Computed values

the BiAlIrO₆(101̄0) surface in P3̄1c (top layer a half layer of Bi₂O₄, then AlIr) was studied in DFT (r2SCAN), where its surface energy σ equals 0.96 J m⁻².

Cobalt incorporated on the germanium sublattice (Co_Ge) in K₃Ge(OH)S₃·H₂O in P1̄ was studied in hybrid DFT (HSE06) (remark: further charges may be stable), where its trap level Et − Ev (+/0) equals 0.26 eV, its trap depth Ec − Et (+/0) equals 4.01 eV, its trap level Et − Ev (0/-) equals 1.32 eV, its trap depth Ec − Et (0/-) equals 2.96 eV, its trap level Et − Ev (-/2-) equals 2.71 eV and its trap depth Ec − Et (-/2-) equals 1.57 eV.